{"formula": "atomic N adsorbed on bare Cu(110)", "case": "coverage 0.93 per nm²", "xc": "r2SCAN+rVV10", "net Bader charge on the adsorbate [e]": -1.16, "work function change on adsorption [eV]": 0.10, "magnitude of the adsorbate's Hirshfeld spin moment [μB]": 0.00}
{"formula": "reaction Si3H8* → SiH3SiHSiH3* + H* on Si-terminated tetragonal MoSi2(112) precovered with 3.6 (Cp) per nm²", "case": "1.65 nm² cell", "xc": "optB88-vdW//rev-vdW-DF2", "remark": "the same calculation in rev-vdW-DF2 missed its lab check on clean surfaces' barriers; the barrier may be too high, as the path starts above the reactants' lowest state; the layer rearranges into a higher form than its reference, and a lower one may exist; the search may have missed a lower arrangement of the layer; the clean surface's cell may differ in width", "energy of the transition state less that on the clean surface, both relative to the gas [eV]": 1.01}
{"formula": "reactant complex for gas-phase abstraction from MoI4 by SiCl3 to give MoI3 and SiCl3I", "case": "quartet", "xc": "PW6B95-D3(BJ)//ωB97X-D3(BJ)", "remark": "not checked against measurements", "enthalpy at 298 K relative to the separated reactants [kJ/mol]": -76.3}
{"formula": "sinoite (disilicon dinitride oxide)", "case": "F-Al pair (F_O–Al_Si), charge -1, spin 1/2, about C1 symmetry, nucleus: N with 3 Si at 1.71 to 1.78 Å, 1.78 Å from the atom with the most spin", "xc": "HSE06", "remark": "this charge is never the stable one", "net p spin on the atom (in its PAW sphere) [electrons]": 0.057}
{"formula": "gas-phase dissociative electron attachment e⁻ + Mg(OiPr)2 → Mg(OiPr)⁻ + OiPr", "xc": "PBE0-D3(BJ)//ωB97X-D3(BJ)", "remark": "not checked against measurements", "thermochemical threshold energy at 0 K [eV]": 2.62}
{"formula": "one-layer MoS2 with 2.9 S atoms per nm² replaced by O", "case": "recoil ejection of Mo from the surface, kick along the outward normal to the Mo atom, which has 4 Mo-S and 2 Mo-O bonds to the surface and lies 1.66 Å below the highest atom, 1.40 nm² cell at 0 K", "xc": "PBEsol on r2SCAN geometries", "remark": "not checked against measurements", "frozen-atom removal energy (to take neutral Mo far away with every atom frozen) [eV]": 15.38}
{"formula": "Mo on one top-plane N site of the N-terminated ε-TaN(10-11) surface", "case": "Mo relaxes off the site", "xc": "r2SCAN+rVV10 on rescaled rev-vdW-DF2 geometries", "remark": "the same calculation in rev-vdW-DF2 missed its lab check on pure metals", "substitution energy (Mo taken from solid Mo, N returned to gaseous NH3 minus 3/2 H2) [eV]": 4.01}
{"formula": "SiO2 on the polar faces of GaN", "case": "O vacancy (charge +2; 1.3 Å into the amorphous SiO2 from the interface at the N face (000-1) of GaN; nearest its centre are O at 1.8 Å, Si at 2.1 Å and O at 2.2 Å) in a stack", "xc": "PBEsol on HSE06 geometries", "remark": "atoms' shifts narrowly missed their lab check; one small model of the interface; includes a wider rearrangement of the stack", "initial-state O 1s binding-energy shift caused by the defect (one atom 1.8 Å from the defect's centre) [eV]": 1.38, "initial-state Si 2p binding-energy shift caused by the defect (one atom 2.1 Å from the defect's centre) [eV]": 1.34, "initial-state O 1s binding-energy shift caused by the defect (one atom 2.2 Å from the defect's centre) [eV]": 1.15, "initial-state O 1s binding-energy shift caused by the defect (one atom 2.3 Å from the defect's centre) [eV]": 2.01, "initial-state Si 2p binding-energy shift caused by the defect (one atom 2.4 Å from the defect's centre) [eV]": 1.82, "initial-state O 1s binding-energy shift caused by the defect (one atom 2.6 Å from the defect's centre) [eV]": 0.98}
{"formula": "the reaction Cu(CF3C(O)CC(CF3)O)(vtms)* → Cu(vtms)* + CF3C(O)CC(CF3)O* on Al/Cu-terminated θ-CuAl2(101)", "case": "vtms: vinyltrimethylsilane, SiC5H12", "xc": "harmonic transition-state theory on optB88-vdW//rev-vdW-DF2", "remark": "the same calculation in rev-vdW-DF2 missed its lab check on barriers; a bond is so stretched that an adsorbate may be little more than its pieces; the saddle has no imaginary mode on a rigid slab", "log10 of the forward rate constant in s⁻¹ (200 °C)": 11.5, "log10 of the forward rate constant in s⁻¹ (300 °C)": 11.6, "log10 of the forward rate constant in s⁻¹ (400 °C)": 11.7}
{"formula": "amorphous indium gallium zinc oxide with an atomic ratio of In:Ga:Zn = 1:4:1", "case": "In atom (bonded to 5 O at 2.06 to 2.20 Å), defect-free, quenched sample 3", "xc": "HSE06 on r2SCAN geometries", "remark": "such values missed their lab check, which had only other elements; a learned potential made the glass", "quadrupole coupling C_Q of ¹¹⁵In [MHz]": 309}
{"formula": "hydroxylated monoclinic HfO2(-111) with 2.3 terminal OH, 2.3 bridging OH and 2.3 H2O per nm²", "case": "reaction O-H* + Ta(NMe2)5 → O-Ta(NMe2)4* + HNMe2 (first ligand exchange), 1.31 nm² cell", "xc": "r2SCAN+rVV10", "length of the new Ta-O bond in the product [Å]": 2.18}
{"formula": "InGaZnO4 in the R3m structure with 11.1% Ta occupancy of the Zn positions (dopant density 1.4×10²¹ cm⁻³)", "case": "crystal with Ga and Zn in separate layers, periodic array of neutral dopants, at the undoped r2SCAN lattice, site symmetry m, no spin-orbit coupling", "xc": "HSE06 on r2SCAN geometries", "remark": "this method missed its lab check; another form is close in energy, and other methods may prefer it", "theoretical change in the band gap (undoped host with as many electrons in jellium) [eV]": -0.200, "rise of the absorption edge (undoped host with as many electrons in jellium) [eV]": 1.808, "optical effective mass (undoped host with as many electrons in jellium) [m_e]": 0.593, "unscreened plasma energy (undoped host with as many electrons in jellium) [eV]": 2.52}
{"formula": "Ge(110) surface with each topmost Ge atom bonded to one H atom", "case": "etch step (*Ge)(*GeH)2Ge(CH3) + HCl(g) → (*Ge)(*GeH)GeCl(CH3) + *GeH2 (HCl breaking the Ge-Ge chain bond), 1.36 nm² cell", "xc": "r2SCAN+rVV10", "remark": "this method missed its lab check on barriers; a lower path may exist", "activation barrier (from the adsorbed state) [eV]": 1.79, "transition-state energy (relative to the separated reactants) [eV]": 1.64, "reverse barrier [eV]": 0.34, "overall barrier (largest rise from any state to a later one) [eV]": 1.79}
{"formula": "β-Si3N4(0001) surface with 6.0 OH and 6.0 NH groups per nm²", "case": "Zr atom (bonded to 4 Cl, and to O of the surface) of intact adsorbed ZrCl4, coverage 0.67 per nm²", "xc": "PBEsol ΔSCF on r2SCAN+rVV10 geometries", "remark": "its lab check passed, but had no case like this; the surface is metastable, as it has a lower form; its calibration, in a metal, may not carry over; a bond of the surface opens; less sure for a transition metal in a compound", "core-level Zr 3d5/2 binding energy (from the vacuum level of the adsorbate-free surface, calibrated to one measured line) [eV]": 187.65}
{"formula": "wurtzite GaN", "sg": "P63mc", "case": "B on Ga's site next to Mn on Ga's site, charge -1, spin 5/2, about C1 symmetry, nucleus: Ga with 4 N at 1.91 to 1.96 Å, 3.2 Å from the atom with the most spin", "xc": "r2SCAN on HSE06 geometries", "remark": "the isotropic part lacks core polarization; in a test radical the isotropic part was over 25% off the all-electron value", "isotropic ⁶⁹Ga hyperfine coupling a [MHz]": 9.47, "axial ⁶⁹Ga hyperfine coupling b (A∥ = a + 2b) [MHz]": 0.58}
{"formula": "amorphous indium lanthanum oxide (In:La = 5:1 in atomic ratio) with interstitial hydrogen", "xc": "HSE06", "remark": "a learned potential made the glass; not checked against measurements; leaves out levels buried in the valence band; some of its traps are shallow in r2SCAN, and may ionise in a larger cell", "standard deviation over sites of the filled Kohn-Sham defect level (charge -1, as a hydroxyl beside two trapped electrons) [eV]": 0.32}
{"formula": "α-quartz silica", "case": "P-Hf pair (P_Si–Hf_Si), in its lowest form at each charge", "xc": "HSE06", "remark": "not checked against measurements", "change in formation energy at a hydrostatic volume change of -1.5% (charge +1, Fermi level at the valence band top) [meV]": 41, "change in formation energy at a hydrostatic volume change of +1.5% (charge +1, Fermi level at the valence band top) [meV]": -34, "change in formation energy at -2% biaxial strain in the (001) plane (charge +1, Fermi level at the valence band top) [meV]": 93, "change in formation energy at +2% biaxial strain in the (001) plane (charge +1, Fermi level at the valence band top) [meV]": -62, "change in formation energy at -1% strain under uniaxial stress along [100] in the most favourable orientation (charge +1, Fermi level at the valence band top) [meV]": -42, "change in formation energy at +1% strain under uniaxial stress along [100] in the most favourable orientation (charge +1, Fermi level at the valence band top) [meV]": -45}
{"formula": "polar orthorhombic (Pca21) Hf0.5Zr0.5O2 with Zn on 3.12% of the cation sites and compensating vacancies on 1.56% of the O sites", "case": "(001) film at 0% biaxial strain, one quasi-random Zr16Hf15ZnO63 cell, lowest unconstrained path found for polarization reversal in 32 formula units", "xc": "r2SCAN+rVV10", "remark": "not checked against measurements; the path passes a structure below both polar states", "switching barrier [meV per formula unit]": 34.6}
{"formula": "gaseous Ru(CO)2(tBu-dad)", "case": "name: dicarbonyl(1,4-di-tert-butyl-1,4-diazabutadiene)ruthenium", "xc": "G0W0@ωB97X-D3(BJ)//ωB97X-D3(BJ)", "remark": "not checked against measurements; a ground state's spin is unsure", "binding energy of occupied level 31 (counted from the highest, with levels of like energy grouped) [eV]": 19.0, "binding energy of occupied level 32 (counted from the highest, with levels of like energy grouped) [eV]": 21.6, "binding energy of occupied level 33 (counted from the highest, with levels of like energy grouped) [eV]": 22.4, "binding energy of occupied level 34 (counted from the highest, with levels of like energy grouped) [eV]": 24.4, "binding energy of occupied level 35 (counted from the highest, with levels of like energy grouped) [eV]": 25.3, "binding energy of occupied level 36 (counted from the highest, with levels of like energy grouped) [eV]": 27.5}
{"formula": "gaseous AlClBr2", "case": "name: dibromochloroaluminium", "xc": "G0W0@ωB97X-D3(BJ)//ωB97X-D3(BJ)", "remark": "not checked against measurements", "binding energy of occupied level 2 (counted from the highest, with levels of like energy grouped) [eV]": 11.5, "binding energy of occupied level 3 (counted from the highest, with levels of like energy grouped) [eV]": 11.8, "binding energy of occupied level 4 (counted from the highest, with levels of like energy grouped) [eV]": 12.3, "binding energy of occupied level 5 (counted from the highest, with levels of like energy grouped) [eV]": 12.9, "binding energy of occupied level 6 (counted from the highest, with levels of like energy grouped) [eV]": 13.4, "binding energy of occupied level 7 (counted from the highest, with levels of like energy grouped) [eV]": 13.6}
{"formula": "slab model of the orthorhombic Pca21 Hf0.5Zr0.5O2 (011) surface (free-standing, 8 cation layers)", "case": "polar axis c, Hf and Zr in alternate planes, at -3% biaxial strain, bare", "xc": "r2SCAN+rVV10", "remark": "not checked against measurements", "energy of the equally strained crystal that it was cut from relative to the bulk monoclinic (P21/c) phase without strain [meV per cation]": 115.3}
{"formula": "outdiffusion of sulfur at the NbSi2(10-12) surface with Si termination", "case": "1.0 S atoms/nm², from its most stable site up to 2.15 Å deep to that on the surface", "xc": "RPBE on rescaled rev-vdW-DF2 geometries", "remark": "not checked against measurements; a host atom moved far off its site; metastable, as a structure with a displaced host atom lies over 1 eV lower; a lower route may have been missed; the saddle leads to a state with a displaced host atom", "overall barrier (without zero-point energy) [eV]": 0.22}
{"formula": "gaseous CoCp(CO)(SMe2)⁻", "case": "doublet, in loosely held pieces, anion of: carbonyl(cyclopentadienyl)(dimethyl sulfide)cobalt", "xc": "ωB97X-D3(BJ)", "shortest Co-C distance [Å]": 1.689, "Co-S distance [Å]": 4.656}
{"formula": "CdTe (cadmium telluride)", "case": "substitutional Ag on the Cd site (Ag_Cd), charge -1, atom: Cd with 4 Te at 2.80 to 2.85 Å, 4.6 Å from the defect", "xc": "HSE06 ΔSCF on r2SCAN geometries", "remark": "such values missed their lab check, which had only other elements", "core-level Cd 3d binding-energy shift (relative to the perfect crystal) [eV]": -0.32}
{"formula": "a-InZnO (In:Zn = 2:1)", "case": "hydroxyl's O at interstitial H (charge +1)", "xc": "HSE06 on r2SCAN geometries", "remark": "such values missed their lab check; a learned potential made the glass; some sites aren't minima in HSE06; some sites include a lasting rearrangement of the glass", "size of the quadrupole coupling C_Q of ¹⁷O (mean over the 10 sites where it's bonded to 3 In) [MHz]": 5.41, "size of the quadrupole coupling C_Q of ¹⁷O (mean over the 3 sites where it's bonded to 1 In and 1 Zn) [MHz]": 6.19, "size of the quadrupole coupling C_Q of ¹⁷O (mean over the 4 sites where it's bonded to 1 In and 2 Zn) [MHz]": 5.02}
{"formula": "a-InZnO (In:Zn = 1:2)", "case": "O atom (bonded to 2 In and 2 Zn; 3.43 Å from the defect) at interstitial H (charge +1; as a hydroxyl; nearest metals Zn at 2.3 Å, In at 2.5 Å, In at 2.6 Å, In at 2.8 Å and In at 2.9 Å)", "xc": "r²SCAN", "remark": "not checked against measurements; a learned potential made the glass; without the cell's charged background, about 0.2 eV higher per unit of positive charge; with the core hole its sign may differ", "initial-state O 1s binding-energy shift (relative to its element's mean in the defect-free film) [eV]": 0.27, "initial-state O 1s binding-energy shift (relative to the same atom without the defect) [eV]": -0.05}
{"formula": "reaction AlH3(N(CH3)3)* → AlH2(N(CH3)3)* + H* on Al/Rh-terminated RhAl(110) precovered with 3.0 PF3 per nm²", "case": "1.01 nm² cell", "xc": "RPBE//rev-vdW-DF2", "activation barrier from the adsorbed reactant [eV]": 0.07, "energy of the transition state relative to the gas-phase reactant [eV]": -1.65, "energy of the transition state less that on the clean surface, both relative to the gas [eV]": 0.52}
{"formula": "the gas-phase ion-pair formation e⁻ + Fe(CO)4(PMe3) → Fe(CO)4⁻ + PMe3⁺ + e⁻", "xc": "r2SCAN-D4//ωB97X-D3(BJ)", "remark": "not checked against measurements; the double hybrid and the other functionals disagree", "thermochemical threshold energy at 0 K [eV]": 7.29}
{"formula": "gas-phase OA reaction Rh(C2H4)(acac) + H2S ⟶ RhH(C2H4)(acac)(SH)", "case": "acac: acetylacetonate", "xc": "transition-state theory with Eckart tunneling on PW6B95-D3(BJ)//ωB97X-D3(BJ)", "remark": "the same calculation in ωB97M-V missed its lab check on rates; in ωB97M-V at 300 °C it's limited by collisions, so only an upper bound; overstated, as the saddle lies below the reactants; may be far slower at low pressure", "log10 of the rate constant in cm³ molecule⁻¹ s⁻¹ (100 °C, high-pressure limit)": -9.4, "log10 of the rate constant in cm³ molecule⁻¹ s⁻¹ (200 °C, high-pressure limit)": -9.3, "log10 of the rate constant in cm³ molecule⁻¹ s⁻¹ (300 °C, high-pressure limit)": -9.3, "log10 of the rate constant in cm³ molecule⁻¹ s⁻¹ (400 °C, high-pressure limit)": -9.3}
{"formula": "amorphous Ga-Zn oxide (Ga:Zn = 1:5)", "case": "Zn atom (bonded to 4 O; 3.59 Å from the defect) at an O vacancy holding one H (charge +1; as H on metal; the missing O was bonded to 1 Ga and 2 Zn; nearest metals Ga at 1.7 Å, Zn at 1.9 Å, Zn at 2.1 Å, Ga at 3.2 Å and Zn at 3.2 Å)", "xc": "r²SCAN", "remark": "not checked against measurements; a learned potential made the glass; without the cell's charged background, about 0.2 eV higher per unit of positive charge; with the core hole its sign may differ", "initial-state Zn 1s binding-energy shift (relative to its element's mean in the defect-free film) [eV]": 0.25, "initial-state Zn 1s binding-energy shift (relative to the same atom without the defect) [eV]": 0.10}
{"formula": "bulk BP (F-43m) in which 1.56% of the boron sites are occupied by beryllium (impurity density 6.7×10²⁰ cm⁻³)", "case": "periodic array of neutral dopants, at the undoped r2SCAN lattice, no spin-orbit coupling", "xc": "LAK on r2SCAN geometries", "remark": "not checked against measurements", "theoretical band gap of the undoped host [eV]": 1.768}
{"formula": "amorphous indium gallium zinc oxide with an atomic ratio of In:Ga:Zn = 2:1:3", "case": "Ga atom (bonded to 5 O at 1.83 to 2.13 Å), defect-free, quenched sample 6", "xc": "HSE06 on r2SCAN geometries", "remark": "such values missed their lab check; a learned potential made the glass", "quadrupole coupling C_Q of ⁷¹Ga [MHz]": -23.3}